{"formula": "NaLiCrO4", "sg": "Cmcm", "xc": "DFT-PBEsol", "E_form [eV/atom]": -2.0}
{"formula": "rhombohedral NbSe₂", "sg": "R3̄m", "xc": "optB88-vdW", "E_form [eV/atom]": -0.8}
{"formula": "monoclinic SnPbSi₄Ge₆", "sg": "Cm", "xc": "DFT-PBE", "remark": "doubtful: it includes the strain energy of another functional's geometry", "E_form [eV/atom]": 0.1}
{"formula": "In2SeS", "sg": "P-3m1", "xc": "PBE+D3", "remark": "doubtful: it includes the strain energy of another functional's geometry", "E_form [eV/atom]": -0.6}
{"formula": "orthorhombic YSc₂AlN₄", "sg": "Cmmm", "xc": "DFT-PBE", "E_form [eV/atom]": -1.6}
{"formula": "monoclinic Na₂TaNbO₆", "sg": "C2", "xc": "DFT-PBE", "E_form [eV/atom]": -2.6}
{"formula": "marcasite FeTe2", "sg": "Pnnm", "xc": "AM05", "remark": "doubtful: it includes the strain energy of another functional's geometry", "E_form [eV/atom]": -0.2, "lab value": "formation enthalpy -17.3 kcal/mol, or -0.25 eV/atom (ε, 298 K)"}
{"formula": "tetragonal CoNiSi₄", "sg": "I4₁/amd", "xc": "DFT-PBEsol", "E_form [eV/atom]": -0.6}
{"formula": "CsCl-type LiAg", "xc": "DFT (LDA)", "remark": "doubtful: it includes the strain energy of another functional's geometry", "E_form [eV/atom]": -0.2}
{"formula": "Ba2HfO4", "sg": "I4/mmm", "xc": "DFT-PBE", "E_form [eV/atom]": -3.1}
{"formula": "Y2Re4SiGeC2", "sg": "Amm2", "xc": "DFT-r2SCAN", "E_form [eV/atom]": -0.5}
{"formula": "beta-GaN", "xc": "BLYP", "E_form [eV/atom]": -0.5, "lab value": "GaN (P63mc): formation enthalpy -37.7 kcal/mol (standard heat of formation extracted from N2 equilibrium pressure curve, equilibrium N2 pressure)"}
{"formula": "monoclinic Ba₂MnO₃", "sg": "C2/c", "xc": "DFT (LDA)", "remark": "not the ground state; doubtful: it includes the strain energy of another functional's geometry", "E_form [eV/atom]": -2.5}
{"formula": "orthorhombic Nb₈C₃N₃", "sg": "C222", "xc": "PW91", "remark": "doubtful: it includes the strain energy of another functional's geometry", "E_form [eV/atom]": -0.9}
{"formula": "monoclinic HfSiC₂", "sg": "Cm", "xc": "WC", "remark": "doubtful: it includes the strain energy of another functional's geometry", "E_form [eV/atom]": -0.1}
{"formula": "Al2SiO5", "sg": "Cmcm", "xc": "DFT-PBE", "remark": "doubtful: it includes the strain energy of another functional's geometry", "E_form [eV/atom]": -2.8, "lab value": "Al2SiO5 (sillimanite, Pnma): formation enthalpy -2587.8 kJ/mol (298 K)"}
{"formula": "Cd2AsBr", "sg": "R3m", "xc": "LAK", "remark": "doubtful: it includes the strain energy of another functional's geometry", "E_form [eV/atom]": -0.6}
{"formula": "hexagonal LiZn₅", "sg": "P6̄2m", "xc": "DFT-PBE", "E_form [eV/atom]": -0.1}
{"formula": "orthorhombic TiNiGeSi", "sg": "Pmn2₁", "xc": "DFT (LDA)", "remark": "doubtful: it includes the strain energy of another functional's geometry", "E_form [eV/atom]": -0.5}
{"formula": "cubic Cu₃Ni", "sg": "Pm3̄m", "xc": "PET-OMat-S (machine-learned potential)", "E_form [eV/atom]": 0.0}
{"formula": "monoclinic ordered Zr₀.₅Ti₀.₅N", "sg": "C2/m", "xc": "DFT-PBEsol", "E_form [eV/atom]": -1.9}
{"formula": "orthorhombic ordered Cd₀.₈Hg₀.₂Te", "sg": "Imm2", "xc": "DFT-PBE", "remark": "doubtful: it includes the strain energy of another functional's geometry", "E_form [eV/atom]": -0.4}
{"formula": "tetragonal Na₂Sn₅Bi", "sg": "I4/mmm", "xc": "DFT-PBEsol", "E_form [eV/atom]": -0.1}
{"formula": "orthorhombic ordered Mg₀.₅Zn₀.₅O", "sg": "Cmmm", "xc": "PBE+D3(BJ)", "remark": "doubtful: it includes the strain energy of another functional's geometry", "E_form [eV/atom]": -2.1}